Simulation summary

A C atom (in C9H24N3Zr; bonded to 2 H, N and C; C-N 1.47 Å, C-C 1.53 Å) of reacted Zr(NEtMe)4 (split into C9H24N3Zr (on O and Si) and C3H8N (on Si)) on dried amorphous SiO2 surface with strained, exposed Si and a free OH density of 1.4 nm⁻² (adsorbate coverage of 0.69 per nm²) was studied in PBEsol ΔSCF on r²SCAN+rVV10 geometries (remark: its lab check passed, but had no case like this; one small patch, and a learned potential made the glass; the surface is metastable, as it has a lower form; other products may be lower), where its EB(C 1s) (adsorbate-free surface E_vac = 0, calibrated to one experimental line) equals 290.40 eV.